DFT results

Within DFT-LDA, antipolar orthorhombic (Pbca) ZrO2 with La on 6.25% of the cation sites and compensating vacancies on 1.56% of the O sites (clamped to the polar phase's (001) plane at +2% biaxial strain, in its own lowest orientation, one quasi-random Zr30La2O63 cell) (remark: not checked against measurements) is found to have a relative energy (polar Pca2_1 film = 0) of -17.1 meV per formula unit. HfO2 in the tetragonal P42/nmc structure with Mg replacing 6.25% of the cations, charge-balanced by vacancies on 3.12% of the O sites (clamped to the polar phase's (111) plane at +2% biaxial strain, in its own lowest orientation, one quasi-random Hf30Mg2O62 cell) was studied in HSE06 on r²SCAN+rVV10 geometries (remark: the same calculation in r2SCAN+rVV10 missed its lab check; the tetragonal cell is distorted, and is tetragonal only on average), where its relative energy (polar Pca2_1 film = 0) equals 2.9 meV per formula unit. ZrO2:Gd (Pca2₁, 12.5% cation-site substitution, 3.12% of O sites vacant for charge balance) (clamped to the polar phase's (111) plane at 0% biaxial strain, in its own lowest orientation, one quasi-random Zr28Gd4O62 cell) was studied in HSE06 on r²SCAN+rVV10 geometries (remark: not checked against measurements; a more distorted form of the stress-free polar phase is lower), where its relative energy (polar Pca2_1 film = 0) equals 0.0 meV per formula unit. Within r²SCAN+rVV10, tetragonal (P42/nmc) HfO2 co-doped with 6.25 at.% La and 6.25 at.% Nb (cation basis) (clamped to the polar phase's (001) plane at 0% biaxial strain, in its own lowest orientation, one quasi-random Hf28La2Nb2O64 cell) (remark: this method missed its lab check; the tetragonal cell is distorted, and is tetragonal only on average) is found to have a relative energy (polar Pca2_1 film = 0) of 42.0 meV per formula unit. Within DFT (PBEsol), ZrO2:In (Pca2₁, 6.25% cation-site substitution, 1.56% of O sites vacant for charge balance) (clamped to the polar phase's (001) plane at +2% biaxial strain, in its own lowest orientation, one quasi-random Zr30In2O63 cell) (remark: not checked against measurements) is found to have a relative energy (polar Pca2_1 film = 0) of -12.0 meV per formula unit. Within HSE06 on r²SCAN+rVV10 geometries, polar Pca2₁ orthorhombic ZrO2 (clamped to the polar phase's (011) plane at +3% biaxial strain, in its own lowest orientation) (remark: not checked against measurements) is found to have a relative energy (polar Pca2_1 film = 0) of 0.0 meV per formula unit. Within DFT-LDA, ZrO2:Er (Pca2₁, 6.25% cation-site substitution, 1.56% of O sites vacant for charge balance) (clamped to the polar phase's (111) plane at 0% biaxial strain, in its own lowest orientation, one quasi-random Zr30Er2O63 cell) (remark: not checked against measurements) is found to have a relative energy (polar Pca2_1 film = 0) of 0.0 meV per formula unit. HfO2:Gd (Pca2₁, 6.25% cation-site substitution, 1.56% of O sites vacant for charge balance) (clamped to the polar phase's (111) plane at -2% biaxial strain, in its own lowest orientation, one quasi-random Hf30Gd2O63 cell) was studied in r2SCAN meta-GGA (remark: not checked against measurements), where its relative energy (polar Pca2_1 film = 0) equals -0.6 meV per formula unit. HfO2 + 6.25 at.% Sc (cation basis), orthorhombic Pbca, antipolar, with 1.56% of O sites empty to balance the dopant charge (clamped to the polar phase's (111) plane at -3% biaxial strain, in its own lowest orientation, one quasi-random Hf30Sc2O63 cell) was studied in r2SCAN meta-GGA (remark: not checked against measurements), where its relative energy (polar Pca2_1 film = 0) equals -26.6 meV per formula unit. antipolar orthorhombic (Pbca) Hf0.5Zr0.5O2 with Al on 6.25% of the cation sites and compensating vacancies on 1.56% of the O sites (clamped to the polar phase's (001) plane at +1% biaxial strain, in its own lowest orientation, one quasi-random Hf15Zr15Al2O63 cell) was studied in DFT-LDA (remark: not checked against measurements), where its relative energy (polar Pca2_1 film = 0) equals -5.1 meV per formula unit. HfO2 with the monoclinic P21/c structure and dual cation substitution by Y (6.25%) and Nb (6.25%) (clamped to the polar phase's (001) plane at 0% biaxial strain, in its own lowest orientation, one quasi-random Hf28Y2Nb2O64 cell) was studied in DFT-LDA (remark: not checked against measurements), where its relative energy (polar Pca2_1 film = 0) equals -37.1 meV per formula unit. polar Pca2₁ orthorhombic Hf0.5Zr0.5O2 (clamped to the polar phase's (011) plane at +3% biaxial strain, in its own lowest orientation, one quasi-random Hf16Zr16O64 cell) was studied in r²SCAN+rVV10 (remark: not checked against measurements), where its relative energy (polar Pca2_1 film = 0) equals 0.0 meV per formula unit.